crystal; symmetry; system; experimental value; method; remark; result
ordered Hf3In0.5Al0.5; No. 123; -; -; vdW-DF3-opt2; -; density of states within about 0.4 eV of the Fermi energy 0.831 states/eV per atom
NaZnSO4F; C2/c; neutral Na vacancy, 32-atom cell; -; DFT-LDA; -; "theoretical max. energy gap near EF 4.432 eV; theoretical HOMO-LUMO gap 0.000 eV"
TbNbO4; C2/c; (010) surface, 11.0 Å film; -; DFT (PBEsol); -; "⟨dNN⟩ 1.929 Å; z_max − z_min of the slab's atomic positions 10.13 Å; minimum nearest-neighbour distance 1.830 Å"
Li4Ta7Nb5O32; P1; -; -; DFT (PBEsol); -; "⟨ε∞⟩ 5.367; orientationally averaged refractive index in the long-wavelength limit 2.317"
W2MoSiC4; P3m1; B substituting for C (next to 3 Mo and 1 W), 1 in 16; -; PBEsol+DMFT; -; "largest screened d-shell local moment in the paramagnetic phase 0.153 Bohr magnetons; max. d-shell μ_inst 1.753 Bohr magnetons"
La2AuGa7; No. 115; neutral missing lanthanum atom, 30-atom cell; -; HSE06 hybrid DFT; -; density of states within about 0.4 eV of the Fermi energy 0.276 states/eV per atom
CrIr2Pd (10-10); No. 166; 7.7 Å film; -; HSE06 hybrid DFT; -; theoretical energy gap 0.00 eV
V11Ir (001); No. 71; 6.2 Å film; -; r2SCAN meta-GGA; -; electron work function 4.84 eV
TaMo5 (10-10); No. 164; 15.5 Å film; -; r2SCAN meta-GGA; -; surface energy σ 3.23 J/m^2
V6WMn; No. 123; -; -; HSE06 hybrid DFT; -; density of states within about 0.4 eV of the Fermi energy 0.935 states/eV per atom
Mn2IrCo3Ga2; No. 115; neutral cobalt-on-manganese antisite, 32-atom cell, from the pure elements; -; PET-OMat-S (machine-learned potential); -; energy of formation 0.81 eV
Hf2ZrTiS8; Pm; sheet, 2 layers; -; vdW-DF2; -; electron affinity χ 5.66 eV
Ti7Mn2 (110); No. 12; 11.5 Å film; -; r2SCAN meta-GGA; -; "⟨dNN⟩ 2.450 Å; z_max − z_min of the slab's atomic positions 10.20 Å; minimum nearest-neighbour distance 2.286 Å"
Sr3Al2O6 (101); No. 139; 11.0 Å film; -; r2SCAN+D4; -; surface energy σ 1.15 J/m^2
Sc3Ru2Ir (110); No. 123; 9.0 Å film; -; r2SCAN meta-GGA; -; theoretical energy gap 0.00 eV
Y2ScCu3 (101); No. 123; 6.4 Å film; -; HSE06 hybrid DFT; -; density of states within about 0.2 eV of the Fermi energy 0.747 states/eV per atom
BaIrNiZn; No. 160; gold substituting for zinc, 1 in 8; -; r2SCAN-L; -; density of states within about 0.4 eV of the Fermi energy 0.688 states/eV per atom
FeIn2S4 (101); No. 121; 14.8 Å film; -; DFT (PBEsol); -; "density of states within about 0.2 eV of the Fermi energy 0.332 states/eV per atom; spin polarisation in the vicinity of the Fermi level -99.91 %; largest atomic spin magnetic moment 3.071 Bohr magnetons"
Sr4Mg3; No. 65; cadmium substituting for magnesium, 1 in 12; -; HSE06 hybrid DFT; -; density of states within about 0.4 eV of the Fermi energy 0.884 states/eV per atom
InSbTe2; -; arsenic substituting for tellurium (5-fold site) in a sheet, 1 in 16; -; r2SCAN meta-GGA; doubtful: it includes the strain energy of another functional's geometry; substitution energy 0.48 eV
La2Au4GaSi3; No. 21; -; -; r2SCAN+SOC; -; density of states within about 0.4 eV of the Fermi energy 0.341 states/eV per atom
pyrochlore In2Ge2O7; -; boron substituting for germanium, 1 in 8; undoped In2Ge2O7 (C2/m): band gap 4.43 eV; AM05; -; "theoretical max. energy gap near EF 0.960 eV; theoretical HOMO-LUMO gap 0.000 eV"
MgPdGa (10-10); No. 189; 21.3 Å film; -; SOGGA; doubtful: it includes the strain energy of another functional's geometry; surface energy σ 1.27 J/m^2
ZnCr2SnO6; R3; -; -; N12; -; largest atomic spin magnetic moment 2.783 Bohr magnetons
NiCdF6; No. 148; silver substituting for cadmium, 1 in 4; -; r2SCAN+rVV10; -; "net spin magnetisation per cell 1 Bohr magnetons; largest atomic spin magnetic moment 0.629 Bohr magnetons"
La3Ag3In; No. 2; -; -; DFT (PBEsol); doubtful: it relaxed to a cell whose proportions differ from the given one's by over 8%; compression modulus 57 GPa
Pd3Ag4 (100); No. 71; 5.6 Å film; -; DFT (PBEsol); doubtful; density of states within about 0.2 eV of the Fermi energy 0.648 states/eV per atom
CaLaAsSe (11-20); No. 160; 12.8 Å film; -; r2SCAN meta-GGA; -; ionization potential (IP) 3.91 eV
Yb8AlPt7Bi8; No. 115; far pair; -; BEEF-vdW; doubtful; density of states within about 0.4 eV of the Fermi energy 0.486 states/eV per atom
LaCu3Ge2; No. 194; -; -; HSE06 hybrid DFT; -; theoretical energy gap 0.00 eV
BaSrCu3O5; No. 38; -; -; DFT (PBEsol); -; theoretical energy gap 0.00 eV
ordered Cs0.2Rb0.8Br; No. 71; -; -; DFT (PBEsol); -; softest optical mode frequency at q = 0 (negative if unstable) 27.89 1/cm